Computed values

Calculations on one Ar atom in amorphous InGaZnO4 (at one cell's bottleneck, in a ring of 3 Ga, 1 In, 1 Zn and 5 O atoms, centred 1.09 Å from the nearest atom of the undisturbed glass, closest contact Ar to O 2.53 Å, at the transition state) with r²SCAN+rVV10 (remark: a learned potential made the glass; bonds of the glass change; a lower path may be missing; the top is approximate, as no saddle converged) yield an Ar Bader charge of -0.05 e, a maximum atomic displacement of the glass of 1.62 Å, a ΔE_strain of the amorphous host of 2.20 eV and a strain energy remaining after removal of the gas of 0.77 eV.